Simulation summary

We ran r²SCAN on Ta on Ti sites of the (131) twin boundary in the C54 polymorph of TiSi₂ (areal solute density 1.37 atoms/nm², lattice parameters ordered a < b < c) (remark: not checked against measurements; the solute's site lies off the boundary plane) and found that its segregation energy from the same sort of site in bulk TiSi₂ (negative if bound) at the most stable site is 0.07 eV.